{"compound": "ScSi", "space_group": "Cmcm", "system": "Si on Sc's site", "method": "RPBE + dilute-defect thermodynamics", "remark": "not checked against measurements", "apparent defect formation energy at 300 °C, stoichiometric composition [eV]": 2.64, "apparent defect formation energy at 300 °C, 0.2 at.% excess Sc [eV]": 6.52, "apparent defect formation energy at 300 °C, 0.2 at.% excess Si [eV]": 0.00}